Computed values

crystal; symmetry; case; theory; remark; result
trigonal SrYZn2Ga2; No. 164; -; HSE06; -; density of states within about 0.2 eV of the Fermi level 0.330 states/eV per atom
hexagonal Li5Se; No. 189; -; HISS; -; calculated band gap 0.00 eV
trigonal MgYCu2Si2; No. 164; -; PET-OMat-S (machine-learned potential); -; formation energy -0.46 eV per atom
Y2RuNiZn; Imm2; -; r2SCAN; -; "lattice constant a 4.113 Å; lattice constant b 8.261 Å; lattice constant c 5.614 Å; density 7.016 g/cm³; mean distance to the nearest neighbour 2.640 Å"
orthorhombic Ti2MoWGe4Si4; No. 21; -; r2SCAN; -; volume 14.6 Å³ per atom
orthorhombic RaBe2AsP; No. 63; -; LDA+SOC; doubtful: the gap is so narrow that the bands may be crossed or inverted; calculated band gap 0.11 eV
orthorhombic Zr2AuZn; No. 65; -; HSE06; -; bulk modulus 120 GPa
tetragonal Sc10CuAu; No. 139; -; HSE06; -; calculated band gap 0.00 eV
monoclinic CsRb3I8; No. 8; -; rev-vdW-DF2; -; volume 52.3 Å³ per atom
tetragonal FeCoNi2; No. 123; biaxially strained by -1% in the (001) plane; SCAN; -; calculated band gap 0.00 eV
orthorhombic MgHg3Se2Te2; No. 35; -; PET-OMAD-S (machine-learned potential); without LO-TO splitting; highest zone-center phonon frequency 279 cm⁻¹
alpha-Co; No. 194; -; LDA; without LO-TO splitting; highest zone-center phonon frequency 277 cm⁻¹